{"formula": "Y2ScAs2", "sg": "P4/mbm", "case": "neutral Sc vacancy, 30-atom cell", "xc": "HSE06", "DOS within ~0.4 eV of EF [states/eV per atom]": 0.481}